Calculated properties

compound	space group	functional	result
Cl4 Fr5 H1	Immm	r²SCAN+rVV10	hole mass (along b) 1.0 m_e; hole mass (along a) 5.9 m_e
Ga1 H1 Si1 Sr1	P3m1	r2SCAN	hole mass (in the ab plane) 0.54 m_e; hole mass (along c) 0.58 m_e
Rb5AuH4	C2/m	r²SCAN+rVV10	hole mass (along b) 0.80 m_e; hole mass (at 14° from the normal to the bc plane) 1.1 m_e; hole mass (at 14° from c) 1.5 m_e
Al1 Mn1 S5 Sr2	P1	r2SCAN	hole mass (at 19° from [11−1]) 13 m_e; hole mass (at 8° from [1−1−1]) 16 m_e; hole mass (at 18° from a) 31 m_e
Ca1 Cl9 Mn2 Rb3	P-3m1	r²SCAN+U+rVV10	hole mass (in the ab plane) 4.9 m_e; hole mass (along c) 14 m_e
Na2(SH)I	P21/m	r2SCAN	hole mass (along b) 1.1 m_e; hole mass (at 3° from c) 1.2 m_e; hole mass (at 3° from the normal to the bc plane) 3.3 m_e
YPuO5	C2/c	r2SCAN	hole mass (normal to the bc plane) 1.6 m_e; hole mass (along c) 6.4 m_e; hole mass (along b) 6.7 m_e
Cu1 F6 Pb1 Tl2	P-1	r2SCAN	hole mass (at 23° from the normal to the ab plane) 1.7 m_e; hole mass (at 15° from b) 6.0 m_e; hole mass (at 5° from [10−1]) 12 m_e
ZrSnBr6	C2/m	r²SCAN+rVV10	hole mass (at 2° from [101]) 0.25 m_e; hole mass (at 2° from [10−1]) 0.46 m_e; hole mass (along b) 10 m_e
Ba1 Hf1 S3	P4/mbm	r2SCAN	hole mass (in the ab plane) 1.4 m_e; hole mass (along c) 0.44 m_e
Cu1 In1 S1 Te1	I2_12_12_1	r²SCAN+rVV10	hole mass (along b) 0.63 m_e; hole mass (along a) 0.66 m_e; hole mass (along c) 0.78 m_e
Mg1 N2 O6	Pca2_1	r2SCAN	hole mass (along c) 41 m_e; hole mass (along a) 46 m_e